DFT results

Task: estimate the RPBE result for hcp Ru (0001) (P63/mmc, No. 194).
Answer: hydrogen adsorption energy calculated with the RPBE functional -0.47 eV, nitrogen adsorption energy calculated with the RPBE functional -0.87 eV and DFT-RPBE ΔΔE_ads(H − N) 0.396 eV

Task: estimate the RPBE result for Pb3Gd (111) (Pm-3m, No. 221).
Answer: hydrogen adsorption energy calculated with the RPBE functional 0.45 eV, RPBE-calculated adsorption energy E_ads for OH -0.87 eV and DFT-RPBE adsorption energy of atomic hydrogen minus that of OH 1.33 eV

Q: What does RPBE give for Ga2Mn6N (001) (P4/mmm, No. 123) (remark: relaxed again to a volume 10% smaller than its try's)?
A: The hydrogen adsorption energy calculated with the RPBE functional is -0.23 eV, the nitrogen adsorption energy calculated with the RPBE functional is -0.28 eV and the DFT-RPBE ΔΔE_ads(H − N) is 0.05 eV.

Q: What does RPBE give for Pd2LaGe2 (103) (I4/mmm, No. 139)?
A: The hydrogen adsorption energy calculated with the RPBE functional is 0.051 eV, the RPBE-calculated adsorption energy E_ads for CO is -0.52 eV and the DFT-RPBE adsorption energy of atomic hydrogen minus that of CO is 0.57 eV.

Task: estimate the RPBE result for AuCu3-type UGe3 (111) (Pm-3m, No. 221).
Answer: hydrogen adsorption energy calculated with the RPBE functional 0.31 eV, RPBE-calculated adsorption energy E_ads for OH -1.09 eV and DFT-RPBE adsorption energy of atomic hydrogen minus that of OH 1.40 eV

Q: What does RPBE give for the (311) surface of AgCr2Te4 (Fd-3m)?
A: The hydrogen adsorption energy calculated with the RPBE functional is 0.57 eV, the chlorine adsorption energy calculated with the RPBE functional is -0.54 eV and the DFT-RPBE ΔΔE_ads(H − Cl) is 1.11 eV.

Task: estimate the RPBE result for the (101) surface of MnP-type MoAs (Pnma).
Answer: hydrogen adsorption energy calculated with the RPBE functional -0.58 eV, oxygen adsorption energy calculated with the RPBE functional -0.36 eV and DFT-RPBE ΔΔE_ads(H − O) -0.22 eV

Q: What does RPBE give for Ga2Pd8P (201) (C2/m, No. 12)?
A: The hydrogen adsorption energy calculated with the RPBE functional is -0.12 eV, the RPBE-calculated adsorption energy E_ads for OH is 0.48 eV and the DFT-RPBE adsorption energy of atomic hydrogen minus that of OH is -0.60 eV.

Task: estimate the RPBE result for SnPt7Si2 (I4/mmm, No. 139) (remark: −0.63 eV on another face).
Answer: hydrogen adsorption energy calculated with the RPBE functional -0.36 eV

Task: estimate the RPBE result for Pd4Ni5 (301) (I4/mmm, No. 139).
Answer: hydrogen adsorption energy calculated with the RPBE functional -0.40 eV, sulfur adsorption energy calculated with the RPBE functional -1.68 eV and DFT-RPBE ΔΔE_ads(H − S) 1.28 eV

Q: What does RPBE give for keithconnite (Pd20Te7)?
A: The hydrogen adsorption energy calculated with the RPBE functional is -0.41 eV and the DFT-RPBE ΔΔE_ads(H − S) is 0.67 eV.

Q: What does RPBE give for Ir5Cr (131) (Cmmm, No. 65)?
A: The hydrogen adsorption energy calculated with the RPBE functional is -0.493 eV.

Task: estimate the RPBE result for Au4Ag4Ba3 (114) (Immm, No. 71).
Answer: hydrogen adsorption energy calculated with the RPBE functional 0.00 eV

Task: estimate the RPBE result for MnCeGe (001) (P4/nmm, No. 129).
Answer: hydrogen adsorption energy calculated with the RPBE functional -0.36 eV, nitrogen adsorption energy calculated with the RPBE functional -0.70 eV and DFT-RPBE ΔΔE_ads(H − N) 0.34 eV

Q: What does RPBE give for Ir2Ti2La (001) (I4/mmm, No. 139)?
A: The hydrogen adsorption energy calculated with the RPBE functional is -0.643 eV.

Task: estimate the RPBE result for Sn3SrTe4 (110) (P4/mmm, No. 123).
Answer: hydrogen adsorption energy calculated with the RPBE functional 0.94 eV

Q: What does RPBE give for CdCu2SiTeS3 (010) (Cm, No. 8)?
A: The hydrogen adsorption energy calculated with the RPBE functional is 0.70 eV.

Q: What does RPBE give for NiZr5Sb9 (001) (P4/n, No. 85)?
A: The hydrogen adsorption energy calculated with the RPBE functional is -0.19 eV, the chlorine adsorption energy calculated with the RPBE functional is -0.49 eV and the DFT-RPBE ΔΔE_ads(H − Cl) is 0.30 eV.

Task: estimate the RPBE result for MoTa4As4 (110) (I4/m, No. 87).
Answer: hydrogen adsorption energy calculated with the RPBE functional -0.135 eV

Task: estimate the RPBE result for the (110) surface of GaNb4Se8 (F-43m) (slab: large).
Answer: hydrogen adsorption energy calculated with the RPBE functional 0.19 eV

Q: What does RPBE give for Ni2As (Cmc21)?
A: The hydrogen adsorption energy calculated with the RPBE functional is -0.46 eV.

Task: estimate the RPBE result for Pd6CrTe2 (001) (I4mm, No. 107).
Answer: hydrogen adsorption energy calculated with the RPBE functional 0.46 eV

Q: What does RPBE give for PbCu2Y2 (201) (P4/mbm, No. 127)?
A: The hydrogen adsorption energy calculated with the RPBE functional is -0.68 eV, the RPBE-calculated adsorption energy E_ads for OH is -1.78 eV and the DFT-RPBE adsorption energy of atomic hydrogen minus that of OH is 1.10 eV.

Q: What does RPBE give for NiTaGe (210) (Pnma, No. 62) (slab: large)?
A: The hydrogen adsorption energy calculated with the RPBE functional is -0.61 eV, the nitrogen adsorption energy calculated with the RPBE functional is -0.73 eV and the DFT-RPBE ΔΔE_ads(H − N) is 0.11 eV.